Computed values

With r²SCAN, we obtain for a Zn atom (bonded to 4 O; 3.16 Å from the defect) at an O vacancy holding one H (charge -1; as H on metal; the missing O was bonded to 1 In, 1 Ga and 1 Zn; nearest metals In at 1.5 Å, Ga at 1.7 Å, Zn at 1.9 Å, Zn at 3.4 Å and Zn at 3.4 Å) in a-InGaZnO$_{4}$ (low density, 5.24 g/cc) (remark: such values missed their lab check; a learned potential made the glass; metals trap two of the electrons, and in HSE06 such forms are almost never as stable as charge +1) a QCC C_Q for Zn-67 of -16.7 MHz and a quadrupolar asymmetry of 0.66.